[r²SCAN+rVV10] RuLiCsCl6 (#149): V/N = 29.5 Å³/atom